Calculated properties

| Formula | Space group | Case | Theory | Remark | Formation energy (EF = Eg/2) [eV] |
|---|---|---|---|---|---|
| GaAl2N3 | Cm | substitutional Mg on the Al site (Mg_{Al}), 2a site, fractional coordinates 0.39, 0, 0.28, growth limit where the defect forms most readily | r²SCAN with HSE06 band edges | further charges may be stable | 0.54 |
| Ag2CuAsO4 | P1 | substitutional Sr on the Ag site (Sr_{Ag}), 1a site, fractional coordinates 0.17, 0.75, 0.53, growth limit where the defect forms most readily | r²SCAN with HSE06 band edges | - | 1.86 |